Computed values

crystal & symmetry & functional & remark & E$_{form}$ [eV per atom] \\
\hline
orthorhombic ordered Zn$_{0.2}$Cd$_{0.8}$S$_{0.4}$Se$_{0.6}$ & Imm2 & r²SCAN & - & -0.79 \\
rhombohedral Rb$_2$K$_2$BeP$_2$ & R$\bar{3}$m & LDA & - & -0.39 \\
trigonal CsMgRhCl$_6$ & P312 & PET-OMAD-S (machine-learned potential) & - & -1.41 \\
triclinic ordered MgZn$_{0.75}$Hg$_{0.25}$As & P1 & SOGGA11 & - & -0.46 \\
Ba2ZnO2BrCl & Cm & MACE-MPA-0 (machine-learned potential) & - & -2.33 \\
KNaMg2As2 & P4mm & PBEsol+D3 & - & -0.72 \\
rhombohedral Li$_4$CaAs$_2$ & R$\bar{3}$m & GAM & doubtful: it includes the strain energy of another functional's geometry & -0.45 \\
monoclinic LuWN$_3$ & P2$_1$/m & WC & doubtful: it includes the strain energy of another functional's geometry & -1.27 \\